## cubic tantalum molybdenum carbide (TaMo3C4) (No. 221)
DFT (PBEsol) results
density of states within about 0.2 eV of the Fermi energy: 0.552 states/eV per atom
Voigt–Reuss–Hill shear modulus: 186.9 GPa
E_Hill: 476.9 GPa
elastic stiffness constant C11: 737.5 GPa
elastic stiffness constant C12: 162.9 GPa
elastic stiffness constant C44: 139.2 GPa